HfO2 (Pca21), N on O's site next to a vacancy of O, in its lowest form at each charge; r2SCAN meta-GGA (remark: its two charges lie on unlike sites or axes; not checked against measurements); transition level ε(0/-) measured from the VBM 3.37 eV; dε(0/-1)/dP, referenced to the VBM -1 meV/GPa; pressure derivative of the (0/-1) level depth below the conduction-band minimum 12 meV/GPa
tetragonal rutile SnO2, (Ga_{Sn} + Vac_{O}) complex, charge-state-specific ground-state geometry; HSE06 hybrid DFT (remark: its two charges lie on unlike sites or axes; not checked against measurements); transition level ε(2+/+) measured from the VBM 0.11 eV; dε(+2/+1)/dP, referenced to the VBM -11 meV/GPa; pressure derivative of the (+2/+1) level depth below the conduction-band minimum 66 meV/GPa
Ta3N5 (Cmcm), S on N's site, on the 8f site with 3 Ta neighbours at a mean 2.01 Å; r2SCAN with HSE06 band edges + a hydrogenic model with r2SCAN's band mass (remark: this method missed its lab check); transition level ε(+/0) measured from the VBM 2.27 eV; transition level ε(+/0) measured down from the CBM 0.00 eV
an adatom of H on free-standing monolayer MoS2 (2H) under 2% biaxial tension; HSE06 hybrid DFT (remark: such values missed their lab check); transition level ε(+/0) measured from the VBM 1.14 eV; transition level ε(+/0) measured down from the CBM 0.61 eV; (+1/0) transition level referenced to vacuum -5.14 eV; transition level ε(0/-) measured from the VBM 1.96 eV; transition level ε(0/-) measured down from the CBM -0.21 eV; (0/-1) transition level referenced to vacuum -4.32 eV
N on O's site in amorphous In-Ga-Zn oxide (In:Ga:Zn = 1:1:4), at an O site originally bonded to Ga at 1.85 Å, Ga at 1.85 Å, Zn at 1.92 Å; HSE06 hybrid DFT (remark: a learned potential made the glass; not checked against measurements, and a related check on crystals missed; one site in one model); transition level ε(+/-) measured from the VBM 1.45 eV
beta-Si3N4 (P63/m), interstitial Ti, net spin 3 μB at charge +1 and 2 μB at charge 0; HSE06 hybrid DFT (remark: one charge is never the lowest (negative U)); transition level ε(+/0) measured from the VBM 5.03 eV; transition level ε(+/0) measured down from the CBM 0.73 eV
CO substituting for Se in freestanding monolayer 2H-WSe2; HSE06 hybrid DFT (remark: such values missed their lab check); transition level ε(-/2-) measured from the VBM 2.43 eV; transition level ε(-/2-) measured down from the CBM -0.35 eV; (-1/-2) transition level referenced to vacuum -3.05 eV
AlN, C_{i}, charge-state-specific ground-state geometry; r2SCAN meta-GGA (remark: the spin is unsure; not checked against measurements); transition level ε(+/0) measured from the VBM 2.21 eV; dε(+1/0)/dP, referenced to the VBM -2 meV/GPa; pressure derivative of the (+1/0) level depth below the conduction-band minimum 44 meV/GPa
Ge, Nb_{Ge}, total magnetization (μB): 1 for q = 0, 2 for q = -1; DD-r2SCAN; transition level ε(0/-) measured from the VBM 0.08 eV; transition level ε(0/-) measured down from the CBM 0.62 eV
α-quartz SiO2 (P3221), interstitial Al; r2SCAN with HSE06 band edges (remark: a lower state may be missing; the host's gap may be too narrow; the carriers probably lie mostly on the host's atoms); transition level ε(+/-) measured from the VBM 5.85 eV; transition level ε(+/-) measured down from the CBM 1.94 eV
Ni_Te in free-standing monolayer 2H-MoTe2; rev-vdW-DF2 (remark: such values missed their lab check); transition level ε(+/0) measured from the VBM -0.18 eV; transition level ε(+/0) measured down from the CBM 1.29 eV; (+1/0) transition level referenced to vacuum -5.26 eV; transition level ε(0/-) measured from the VBM 1.02 eV; transition level ε(0/-) measured down from the CBM 0.09 eV; (0/-1) transition level referenced to vacuum -4.06 eV
hexagonal La2O3 (P-3m1), vacancy of O, in its lowest form at each charge; r2SCAN meta-GGA (remark: its two charges lie on unlike sites or axes; not checked against measurements); transition level ε(2+/+) measured from the VBM 2.96 eV; dε(+2/+1)/dP, referenced to the VBM 6 meV/GPa; pressure derivative of the (+2/+1) level depth below the conduction-band minimum -4 meV/GPa